MACE-MPA-0 (machine-learned potential) run on orthorhombic MoWPt₂Pd₂ (Pmm2, no. 25), 1/1 superlattice finished: ΔEf = -0.26 eV/atom